First-principles data

According to r²SCAN, a Zn atom (bonded to 4 O; 2.48 Å from the defect) at interstitial H (charge +1; as a hydroxyl; nearest metals Zn at 2.5 Å, Zn at 2.5 Å, Zn at 2.7 Å, Zn at 2.7 Å and In at 2.8 Å) in In-Zn-O in the amorphous phase (In:Zn at. ratio 1:2) (remark: not checked against measurements; a learned potential made the glass; without the cell's charged background, about 0.2 eV higher per unit of positive charge; with the core hole its sign may differ) has an initial-state contribution to the Zn 1s binding energy shift from the average over Zn atoms in the defect-free film of 0.10 eV and an initial-state contribution to the Zn 1s binding energy shift, referenced to the same atom with no defect present of -0.09 eV.

At the r²SCAN level, a Zn atom (bonded to 4 O; 3.19 Å from the defect) at an O vacancy (charge 0; the missing O was bonded to 2 In and 2 Zn; nearest metals Zn at 1.8 Å, In at 2.2 Å, In at 2.2 Å, Zn at 2.4 Å and Zn at 3.1 Å) in In-Zn-O in the amorphous phase (In:Zn at. ratio 1:3) (remark: not checked against measurements; a learned potential made the glass; it may ionize in a larger cell; with the core hole its sign may differ) shows an initial-state contribution to the Zn 1s binding energy shift from the average over Zn atoms in the defect-free film of 0.20 eV and an initial-state contribution to the Zn 1s binding energy shift, referenced to the same atom with no defect present of 0.04 eV.

At the r²SCAN level, a Zn atom (bonded to 4 O; 3.75 Å from the defect) at interstitial H (charge +1; as a hydroxyl; nearest metals Zn at 2.4 Å, Zn at 2.5 Å, Zn at 2.5 Å, Zn at 2.6 Å and Zn at 2.6 Å) in Ga-Zn-O in the amorphous phase (Ga:Zn at. ratio 1:5) (remark: not checked against measurements; a learned potential made the glass; without the cell's charged background, about 0.2 eV higher per unit of positive charge; with the core hole its sign may differ) shows an initial-state contribution to the Zn 1s binding energy shift from the average over Zn atoms in the defect-free film of 0.15 eV and an initial-state contribution to the Zn 1s binding energy shift, referenced to the same atom with no defect present of -0.02 eV.